According to DFT-LDA, a sheet of Ga2TeSe (P-3m1) (3 layers) (remark: doubtful) has a conduction band minimum below the vacuum level of 4.45 eV.